Simulation summary

Within PBEsol, C49 ZrSi<sub>2</sub> (remark: doubtful: it includes the strain energy of another functional's geometry) is found to have a ΔH<sub>f</sub> of -0.8 eV/atom. In the lab, it shows a formation enthalpy of -158.99 kJ/mol.
Within PBEsol, tetragonal HfPbO<sub>3</sub> [I4/m, #87] is found to have a relative energy vs. the Pm-3m polymorph of 46.08 meV atom⁻¹.
monoclinic ordered IrAuGa<sub>1.5</sub>Al<sub>1.5</sub> [Pm, #6] (uniaxial strain ε = -0.8% along [001]) was studied in LDA, where its cell volume per atom equals 16 A^3/atom.
Within LAK, tetragonal PbGe<sub>3</sub> [P-4m2, #115] is found to have a cell volume per atom of 29 A^3/atom.
Within AM05, monoclinic NbTi<sub>2</sub>HfN<sub>4</sub> [P2/m, #10] is found to have an electronic density of states near the Fermi level (within about 0.2 eV) of 0.408 states/eV per atom.
orthorhombic AuRuGe<sub>2</sub> [Pmn2<sub>1</sub>, #31] was studied in PET-OMat-S (machine-learned potential), where its lowest zone-centre optic mode frequency (negative when imaginary) equals 52.55 cm-1.
Within r2SCAN, Hf3NbO8 [Pm-3m] is found to have a ΔH<sub>f</sub> of -3.5 eV/atom.
A sheet of TaAsBr was studied in PBEsol, where its length of lattice vector a equals 3.438 Å, its average nearest-neighbor distance equals 2.594 Å and its thickness excluding van der Waals radii equals 3.422 Å.
Within PET-MAD-S 1.6 (machine-learned potential), tetragonal ordered In<sub>0.5</sub>Ga<sub>0.25</sub>Al<sub>0.25</sub>P [I-4, #82] (under biaxial strain of +2% in the (100) plane, other dimensions fixed) is found to have a strain energy of 8.940 meV atom⁻¹ and an average in-plane stress (tensile positive) of 2.969 GPa.
orthorhombic VCsO<sub>2</sub>F<sub>2</sub> [Pnma, #62] was studied in PBE+U, where its total magnetic moment per atom equals 0.0 μB per atom.
orthorhombic MoW<sub>2</sub>N<sub>3</sub> [Amm2, #38] was studied in PET-OMAD-S (machine-learned potential), where its total energy with respect to the Imm2 configuration with 50% unlike-atom pairs equals -0.654 meV atom⁻¹.
cubic SnAgCu<sub>2</sub> [Fm-3m, #225] was studied in LDA, where its ΔH<sub>f</sub> equals 0.1 eV/atom.
trigonal ordered Cd<sub>0.5</sub>Zn<sub>0.5</sub>O [P3m1, #156] ((0001) biaxial strain, ε = -0.5%) was studied in r2SCAN, where its cell volume per atom equals 14 A^3/atom.
Within LDA, orthorhombic Ni<sub>2</sub>PtFe [Pmmm, #47] ((001) biaxial strain, ε = -1.2%) is found to have a cell volume per atom of 11 A^3/atom.
Within r2SCAN, hcp Pt [P63/mmc] is found to have an electronic density of states near the Fermi level (within about 0.2 eV) of 1.731 states/eV per atom and an average Fermi velocity of 4.044 10⁵ m/s.
Within PBE, MgCdZn2O4 [R3m] (+0.75% biaxial strain in the (0001) plane) is found to have an electron effective mass of 0.16 m0.
Within HSE06@PBE, a two-dimensional crystal of WSeTe (under an in-plane biaxial strain of +2.4%) (remark: doubtful) is found to have an electron affinity χ of 3.9 eV.
Within AM05, monoclinic RuPdPt<sub>2</sub>Ge<sub>2</sub>Si<sub>2</sub> [Pm, #6] (remark: doubtful: it includes the strain energy of another functional's geometry) is found to have a ΔH<sub>f</sub> of -0.6 eV/atom.
YScGaN3 [P3m1] was studied in PET-OMat-S+D3(BJ) (machine-learned potential), where its cell volume per atom equals 12 A^3/atom.
Sr3SnTi2O9 [Cmmm] (+2.4% biaxial strain in the (001) plane, other dimensions held) was studied in rigid-ion Morse (force field), where its strain energy equals 15.74 meV atom⁻¹ and its average in-plane stress (tensile positive) equals 7.848 GPa.
monoclinic ordered Hf<sub>0.5</sub>Zr<sub>0.5</sub>GeO<sub>4</sub> [P2, #3] was studied in HSE06@PBE, where its computed bandgap equals 5.2 eV.
Within PBE+D3(BJ), monoclinic As<sub>2</sub>Te<sub>3</sub> [C2/m, #12] (uniaxial strain ε = -0.8% along [100]) is found to have a length of lattice vector a of 13.96 Å, a lattice constant b of 4.037 Å, a c of 9.746 Å, a theoretical density of 6.479 g/cc, an average nearest-neighbor distance of 2.746 Å and a shortest Te–neighbor distance in the first coordination shell of 2.687 Å. Measurements on As2Te3 (C2/m) find a = 14.4 Å (300 K, on the paper's own axes). Measurements on unstrained As2Te3 (monoclinic, C2/m) find a density of 6 g/cm³ (single crystal, 293 K).
HgZnS2 [Cm] (+0.8% biaxial strain in the (001) plane) was studied in r2SCAN, where its length of lattice vector a equals 13.37 Å, its lattice constant b equals 3.996 Å, its c equals 11.30 Å, its theoretical density equals 6.031 g/cc, its average nearest-neighbor distance equals 2.393 Å and its shortest Hg–neighbor distance in the first coordination shell equals 2.544 Å.
orthorhombic RuSe<sub>2</sub> [Pnnm, #58] was studied in PBE (remark: without LO-TO splitting), where its ω<sub>max</sub>(Γ) equals 273 cm-1.